First-principles data

At the PBE+D3(BJ) level, ordered Cs$_{3}$P$_{0.5}$As$_{0.5}$ [No. 187] shows a formation energy per atom of -0.21 eV/atom.
At the PBEsol level, indium oxybromide (InOBr) [No. 70] (remark: doubtful: it includes the strain energy of another functional's geometry) shows a formation energy per atom of -0.95 eV/atom.